Simulation summary

| formula | space group | theory | result |
|---|---|---|---|
| SrEuCu2S2F2 | P4mm | r²SCAN | Eu 5d orbital occupancy per atom 0.9; centre of gravity of the occupied Eu 5d states with respect to the top of the valence band -5.95 eV; Eu 4f orbital occupancy per atom 6.9; centre of gravity of the occupied Eu 4f states with respect to the top of the valence band -0.13 eV; Cu 3d orbital occupancy per atom 9.8; centre of gravity of the occupied Cu 3d states with respect to the top of the valence band -3.55 eV |
| Y2Pt2Ge | C2/c | r²SCAN | Ge 4p orbital occupancy per atom 3.1; Ge 4p-band center vs. EF (occupied states) -3.33 eV |